Calculated properties

We ran transition-state theory on r²SCAN+rVV10 on the reaction H2(g) + Cl* → H* + HCl(g) (exchange with a surface group; the two bonds swap partners) at a surface Si atom on 4H-SiC (0001) surface with the remaining sites H-covered (co-adsorbed H on an adjacent Si, slab supercell with 0.98 nm² surface area per side) (remark: not checked against measurements) and found that its log10 of the reaction rate per free site in s⁻¹ from the gas at 1 Torr and 1100 °C is -5.4, its log10 of the reaction rate per free site in s⁻¹ from the gas at 1 Torr and 1350 °C is -3.8 and its log10 of the reaction rate per free site in s⁻¹ from the gas at 1 Torr and 1600 °C is -2.7.
When the reaction SiH4(g) → SiH3* + H* (dissociative adsorption) at two neighbouring rebonded atoms at a step's foot (bare Si and bare Si) on 2×1-reconstructed Si(001) with rebonded SB steps, otherwise H-terminated (cell cross-section 4.73 nm² parallel to the surface) is calculated with transition-state theory on r²SCAN+rVV10 (remark: this method missed its lab check on barriers), the log10 of the reaction rate per free site in s⁻¹ from the gas at 1 Torr and 400 °C is 4.4, the log10 of the reaction rate per free site in s⁻¹ from the gas at 1 Torr and 600 °C is 4.4, the log10 of the reaction rate per free site in s⁻¹ from the gas at 1 Torr and 800 °C is 4.4, the log10 of the reaction rate per free site in s⁻¹ from the gas at 1 Torr and 1000 °C is 4.4 and the log10 of the rate coefficient in s⁻¹ for crossing the barrier out of the adsorbed state at 400 °C is 11.1.
We ran transition-state theory on rev-vdW-DF2//r²SCAN+rVV10 on the reaction O-Sn(NMe2)3* + H2O → O-Sn(NMe2)2(OH)* + HNMe2 (co-reactant's ligand exchange; following O-H* + Sn(NMe2)4 → O-Sn(NMe2)3* + HNMe2; the grafted Sn is bonded to one O of the surface) on α-cristobalite SiO2(101) with 4.9 single Si-OH groups per nm² (cell cross-section 1.63 nm² parallel to the surface) (remark: r2SCAN+rVV10 missed its lab check on barriers; a barrierless path may exist; a lower path may exist; the products lie above the transition state) and found that its log10 of the reaction rate per free site in s⁻¹ from the gas at 1 Torr and 400 °C is 4.9, its log10 of the rate coefficient in s⁻¹ for crossing the barrier out of the adsorbed state at 100 °C is 9.7, its log10 of the rate coefficient in s⁻¹ for crossing the barrier out of the adsorbed state at 200 °C is 10.1, its log10 of the rate coefficient in s⁻¹ for crossing the barrier out of the adsorbed state at 300 °C is 10.4 and its log10 of the rate coefficient in s⁻¹ for crossing the barrier out of the adsorbed state at 400 °C is 10.6.
When the reaction O-Hf(NEtMe)3* + H2O → O-Hf(NEtMe)2(OH)* + HNEtMe (co-reactant's ligand exchange; following O-H* + Hf(NEtMe)4 → O-Hf(NEtMe)3* + HNEtMe; the grafted Hf is bonded to two O of the surface) on monoclinic ZrO2(-111) ALD starting surface with 4.5 bridging hydroxyls (OH) per nm² (cell cross-section 1.33 nm² parallel to the surface) is calculated with transition-state theory on RPBE//r²SCAN+rVV10 (remark: r2SCAN+rVV10 missed its lab check on barriers; a higher saddle may lie on the way; the barrier may be largely the molecule's release from another site), the log10 of the reaction rate per free site in s⁻¹ from the gas at 1 Torr and 300 °C is -1.1, the log10 of the reaction rate per free site in s⁻¹ from the gas at 1 Torr and 400 °C is -0.7, the log10 of the rate coefficient in s⁻¹ for crossing the barrier out of the adsorbed state at 100 °C is 2.8, the log10 of the rate coefficient in s⁻¹ for crossing the barrier out of the adsorbed state at 200 °C is 4.9, the log10 of the rate coefficient in s⁻¹ for crossing the barrier out of the adsorbed state at 300 °C is 6.3 and the log10 of the rate coefficient in s⁻¹ for crossing the barrier out of the adsorbed state at 400 °C is 7.3.
We ran transition-state theory on HSE06-D3(BJ)//r²SCAN+rVV10 on the reaction N-WCl4* + NH3 → N-WCl3(NH2)* + HCl (co-reactant's ligand exchange; following N-H* + WCl5 → N-WCl4* + HCl; the grafted W is bonded to one N of the surface; one surface proton has also moved) on β-phase Si3N4(0001) with surface group densities of 6.0 nm⁻² (NH2) and 6.0 nm⁻² (NH) (cell cross-section 1.50 nm² parallel to the surface) (remark: r2SCAN+rVV10 missed its lab check on barriers; the products lie above the transition state) and found that its log10 of the reaction rate per free site in s⁻¹ from the gas at 1 Torr and 200 °C is -1.7, its log10 of the reaction rate per free site in s⁻¹ from the gas at 1 Torr and 300 °C is -1.1, its log10 of the reaction rate per free site in s⁻¹ from the gas at 1 Torr and 400 °C is -0.7, its log10 of the rate coefficient in s⁻¹ for crossing the barrier out of the adsorbed state at 100 °C is -3.1, its log10 of the rate coefficient in s⁻¹ for crossing the barrier out of the adsorbed state at 200 °C is 0.1 and its log10 of the rate coefficient in s⁻¹ for crossing the barrier out of the adsorbed state at 300 °C is 2.2.
When the reaction Si2H6(g) + H* → SiH3* + SiH4(g) (exchange with a surface group; the molecule's Si atom gives one of its own H atoms to the leaving group, and takes the surface's) at a surface Si atom on H-covered Si0.5Ge0.5(001)-2×1, strained to the lattice of Si (−2.0%) (2.36 nm² cell) is calculated with transition-state theory on r²SCAN+rVV10 (remark: not checked against measurements; one random arrangement of the alloy), the log10 of the reaction rate per free site in s⁻¹ from the gas at 1 Torr and 400 °C is -9.3, the log10 of the reaction rate per free site in s⁻¹ from the gas at 1 Torr and 600 °C is -6.5, the log10 of the reaction rate per free site in s⁻¹ from the gas at 1 Torr and 800 °C is -4.7, the log10 of the reaction rate per free site in s⁻¹ from the gas at 1 Torr and 1000 °C is -3.5, the log10 of the rate coefficient in s⁻¹ for crossing the barrier out of the adsorbed state at 400 °C is -1.0 and the log10 of the rate coefficient in s⁻¹ for crossing the barrier out of the adsorbed state at 600 °C is 2.1.
We ran transition-state theory on HSE06-D3(BJ)//r²SCAN+rVV10 on the etch step (*Ge)2(*GeH)GeH + H2(g) → (*Ge)(*GeH)GeH2 + *GeH (H2 breaking the Ge-Ge back bond) on H-terminated Ge(100)-(2×1) (one H per dimer atom) (computational cell spanning 1.28 nm² in the surface plane) (remark: r2SCAN+rVV10 missed its lab check on barriers) and found that its log10 of the reaction rate per free site in s⁻¹ from the gas phase at 1 Torr and 25 °C is -38.0, its log10 of the reaction rate per free site in s⁻¹ from the gas phase at 1 Torr and 250 °C is -19.4 and its log10 of the reaction rate per free site in s⁻¹ from the gas phase at 1 Torr and 600 °C is -9.4.
We ran transition-state theory on RPBE//r²SCAN+rVV10 on the ligand transfer F* + BBr3 → Br* + BFBr2, which hands Br to a top Hf atom (originally bonded to 5 F and 3 O) on F-covered monoclinic HfO2(-111), 18.3 F atoms/nm² (simulation cell with a 1.31 nm² cross-section parallel to the surface) (remark: r2SCAN+rVV10 missed its lab check on barriers; a lower path may exist; a surface atom is also pulled from its site; the starting site has a lower form; the surface is metastable, as it has a lower form) and found that its log10 of the reaction rate per free site (s⁻¹) from the gas at 1 Torr and 150 °C is -9.5, its log10 of the reaction rate per free site (s⁻¹) from the gas at 1 Torr and 250 °C is -7.5 and its log10 of the reaction rate per free site (s⁻¹) from the gas at 1 Torr and 350 °C is -6.1.
We ran transition-state theory on ωB97M-V//r²SCAN+rVV10 on the ligand transfer O* + SO2Cl2 → O-SO2Cl* + Cl*, which hands Cl to a top Sn atom (originally bonded to 5 O) on SnO2 (rutile, P4₂/mnm, clean (110) surface) (simulation cell with a 1.29 nm² cross-section parallel to the surface) (remark: not checked against measurements; a higher saddle may lie on the way; sensitive to the slab's thickness; the barrier may be largely the molecule's release from another site) and found that its log10 of the reaction rate per free site (s⁻¹) from the gas at 1 Torr and 350 °C is -1.4, its log10 of the unimolecular rate constant in s⁻¹ at 150 °C, adsorbed state to transition state is -6.6, its log10 of the unimolecular rate constant in s⁻¹ at 250 °C, adsorbed state to transition state is -2.9 and its log10 of the unimolecular rate constant in s⁻¹ at 350 °C, adsorbed state to transition state is -0.4.
When the etch step CHF3(g) → CHF2 (on 1 S) + F (on 2 Mo) (CHF3 breaking its C-F bond) on monolayer MoS2, with one top S in 16 missing (1.40 nm² cell) is calculated with transition-state theory on HSE06-D3(BJ)//r²SCAN+rVV10 (remark: not checked against measurements), the log10 of the reaction rate per free site (s⁻¹) from the gas at 1 Torr and 25 °C is -25.5, the log10 of the reaction rate per free site (s⁻¹) from the gas at 1 Torr and 250 °C is -13.4, the log10 of the reaction rate per free site (s⁻¹) from the gas at 1 Torr and 600 °C is -6.7, the log10 of the unimolecular rate constant in s⁻¹ at 25 °C, adsorbed state to transition state is -18.7 and the log10 of the unimolecular rate constant in s⁻¹ at 250 °C, adsorbed state to transition state is -5.4.
When the reaction Zn(CH3)2(g) → ZnCH3* + CH3* (dissociative adsorption; ZnCH3 goes to the As atom and CH3 to the Ga atom) at two top atoms that surface each other across a trough (bare Ga and bare As) on bare GaAs(110) surface (cell cross-section 1.35 nm² parallel to the surface) is calculated with transition-state theory on RPBE//r²SCAN+rVV10 (remark: r2SCAN+rVV10 missed its lab check on barriers), the log10 of the reaction rate per free site in s⁻¹ from the gas at 1 Torr and 400 °C is -1.3, the log10 of the reaction rate per free site in s⁻¹ from the gas at 1 Torr and 550 °C is -0.7 and the log10 of the reaction rate per free site in s⁻¹ from the gas at 1 Torr and 700 °C is -0.2.
We ran transition-state theory on r²SCAN+rVV10 on the ligand transfer F* + SiCl(CH3)3 → Cl* + SiF(CH3)3, which hands Cl to a top La atom (originally bonded to 9 F) on LaF3 surface with (0001) orientation (simulation cell with a 1.33 nm² cross-section parallel to the surface) (remark: this method missed its lab check on barriers) and found that its log10 of the reaction rate per free site (s⁻¹) from the gas at 1 Torr and 150 °C is -2.6, its log10 of the reaction rate per free site (s⁻¹) from the gas at 1 Torr and 250 °C is -2.2, its log10 of the reaction rate per free site (s⁻¹) from the gas at 1 Torr and 350 °C is -1.9, its log10 of the unimolecular rate constant in s⁻¹ at 150 °C, adsorbed state to transition state is 2.5, its log10 of the unimolecular rate constant in s⁻¹ at 250 °C, adsorbed state to transition state is 4.1 and its log10 of the unimolecular rate constant in s⁻¹ at 350 °C, adsorbed state to transition state is 5.2.
We ran transition-state theory on RPBE//r²SCAN+rVV10 on the reaction Sb(CH3)3(g) → Sb(CH3)2* + CH3* (dissociative adsorption; Sb(CH3)2 goes to the In atom and CH3 to the P atom) at the two atoms of one dimer (bare In and bare P) on adsorbate-free InP(001) in the 2×4 mixed-dimer structure (cell cross-section 2.77 nm² parallel to the surface) (remark: r2SCAN+rVV10 missed its lab check on barriers) and found that its log10 of the reaction rate per free site in s⁻¹ from the gas at 1 Torr and 400 °C is -14.5, its log10 of the reaction rate per free site in s⁻¹ from the gas at 1 Torr and 550 °C is -11.5, its log10 of the reaction rate per free site in s⁻¹ from the gas at 1 Torr and 700 °C is -9.4 and its log10 of the rate coefficient in s⁻¹ for crossing the barrier out of the adsorbed state at 400 °C is -4.3.